Calculated properties

Ba2MgAu4Ge3 (space group P-4m2) / r²SCAN / barium 5p occupation number per atom 6.0 / occupied Ba 5p band center relative to the Fermi level -13.53 eV / gold 5d occupation number per atom 9.7 / occupied Au 5d band center relative to the Fermi level -4.92 eV / germanium 4s occupation number per atom 1.7 / occupied Ge 4s band center relative to the Fermi level -8.39 eV
La2CeSi2 (space group P4/mbm) / r²SCAN / lanthanum 5d occupation number per atom 2.2 / occupied La 5d band center relative to the Fermi level -1.62 eV / lanthanum 4f occupation number per atom 0.1 / occupied La 4f band center relative to the Fermi level -1.18 eV / cerium 5d occupation number per atom 2.2 / occupied Ce 5d band center relative to the Fermi level -1.42 eV